Simulation summary

According to DD-r²SCAN, Co(Ga) in β-gallia (space group C2/m) (Ga site surrounded by 6 O atoms averaging 2.00 Å away, m_tot(q = +1) = 1 μB, m_tot(q = 0) = 0 μB) (remark: the spin is unsure; a lower electronic state was found; such values missed their lab check) has a vertical photoluminescence energy for electron capture at charge +1 of 3.41 eV and a vertical defect-to-conduction-band transition energy, initial charge 0 of 4.83 eV.

According to r²SCAN, diffusion of Ta along the Mo(110)–TiN(111) coincidence boundary, TiN being Ti-terminated (14:13 surface unit cells, twist angle 0.8°, in-plane strain in TiN of 0.2% and -2.7%) (remark: this method missed its lab check; an idealized interface) has a ΔE_seg (reference: most stable solute site in bulk Mo, negative = segregation favored) of 0.08 eV.

According to DD-r²SCAN, Fe on Hf's site in HfZrO4 (space group Pc) (net spin 5 μB at charge +1 and 6 μB at charge 0) (remark: the same atoms are lower as another defect; the spin is unsure; such values missed their lab check) has a full width at half maximum of the emission band at 0 K for electron capture at charge +1 of 0.60 eV.

At the LAK on r²SCAN geometries level, an O atom (bonded to 4 Zn; 3.35 Å from the defect) at interstitial H (charge +1; as a hydroxyl; nearest metals Ga at 2.4 Å, Ga at 2.5 Å, Zn at 2.6 Å, Zn at 2.7 Å and Ga at 2.9 Å) in amorphous In-Ga-Zn oxide (In:Ga:Zn = 1:3:6) (remark: such values missed their lab check; a learned potential made the glass) shows a ¹⁷O quadrupolar coupling constant C_Q of 1.54 MHz.

At the r²SCAN molecular dynamics level, one impact of a neutral 15 eV Ar atom on initially bare Si(100), with buckled dimers (p(2×2)), after adding 10.2 Cl per nm² (incident along the normal, on a line that passes 1.55 Å from Cl 0.7 Å below the top and 1.81 Å from Cl 1.9 Å below the top, slab at 0 K) (remark: not checked against measurements; one trajectory, not a mean) shows a number of the slab's bonds left broken between the atoms that remain, after relaxing of 2 and a number of bonds formed anew between the slab's remaining atoms, relaxed structure of 2.

At the r²SCAN level, a Zn atom (bonded to 4 O; 3.50 Å from the defect) at interstitial H (charge -1; as a hydroxyl; nearest metals Zn at 2.5 Å, Ga at 2.5 Å, Zn at 2.6 Å, Ga at 2.7 Å and Zn at 2.8 Å) in amorphous Ga-Zn mixed oxide with a molar Ga-to-Zn ratio of 1:2 (remark: such values missed their lab check; a learned potential made the glass; it may ionize in a larger cell; metals trap two of the electrons, and in HSE06 such forms are almost never as stable as charge +1) shows a ⁶⁷Zn quadrupolar coupling constant C_Q of 18.1 MHz and an EFG tensor asymmetry of 0.45.

According to r²SCAN, zirconium oxide (ZrO₂) (space group P2₁/c) (shear along [001] on (110) with the remaining stresses relaxed, baddeleyite cell with a < b < c and β = 99°) has a strain energy at 13.1% shear strain of 49.0 meV per atom.

According to r²SCAN with half a core hole, an O atom (of a hydroxyl; neighbours Ga at 1.98 Å (which has 4 O), Zn at 2.26 Å (5 O), In at 2.28 Å (6 O); H at 1.016 Å; 1.02 Å from the defect) at interstitial H (charge +1; as a hydroxyl; nearest metals Ga at 2.3 Å, Zn at 2.5 Å, In at 2.7 Å, Ga at 2.7 Å and Zn at 2.8 Å) in amorphous In-Ga-Zn oxide (In:Ga:Zn = 2:1:1) (remark: such values missed their lab check; a learned potential made the glass) has an O K-edge absorption onset shift relative to the same atom without the defect of 1.87 eV and an O K-edge XAS centroid shift vs. the same atom in the defect-free structure of 1.47 eV.